orthorhombic Co₅Cu₂Al₇ in Cmmm
functional: DFT (PBEsol)
volume: 12 Å³/atom

trigonal KPtAu₃C₆N₆ in P312
functional: DFT (r2SCAN)
volume: 18 Å³/atom

VPtGa in Cmcm, -1.5% uniaxial strain along [010]
functional: DFT (r2SCAN)
net magnetic moment: 0.0 μB/atom

BaGeAs2O8 in C2/m, +0.8% biaxial strain in the (001) plane
functional: HSE12
onset of strong absorption (10 per μm): 6.693 eV
reflectance at 589 nm: 7.022 %
refractive index at 589 nm: 1.721
extinction coefficient at 589 nm: 0.000
refractive index at 193 nm: 2.032
extinction coefficient at 193 nm: 0.059

monoclinic Zr₂ReTe₆ in C2/m
functional: r2SCAN+rVV10
remark: doubtful: it includes the strain energy of another functional's geometry
formation energy: -0.6 eV/atom

orthorhombic PbZn₂O₃ in Immm, at 5 GPa
functional: HSE06+BSE
binding energy of the lowest direct exciton: 0.321 eV
energy of the lowest bright exciton: 2.639 eV
refractive index at 589 nm with excitons: 2.776

orthorhombic Pt₃PbSb₂ in Cmcm
functional: DFT (PBEsol)
volume: 21 Å³/atom

tetragonal Nb₅CuAl₄ in P4/mmm
functional: SCAN
density of states within about 0.2 eV of the Fermi level: 0.562 states/eV per atom

monoclinic ZrTi₂VC₄ in C2/m, -2.4% (001) biaxial strain
functional: revTPSS
remark: doubtful: the average over energy may be far from the value at the Fermi level itself, and can even change the other way
density of states within about 0.2 eV of the Fermi level: 0.282 states/eV per atom

rhombohedral GaAlO₃ in R3m
functional: DFT (PBEsol)
volume: 10 Å³/atom

tetragonal Ta₄CrC₄ in I4/m
functional: MACE-MPA-0 (machine-learned potential)
elastic constant C44: 147.7 GPa
Poisson's ratio (Hill average): 0.253
longitudinal speed of sound in a polycrystal: 5.931 km/s
transverse speed of sound in a polycrystal: 3.411 km/s
elastic Debye temperature: 497.4 K

UAsTe in I4/mmm
functional: SevenNet-l3i5 (machine-learned potential)
remark: without LO-TO splitting
highest zone-center phonon frequency: 178 cm-1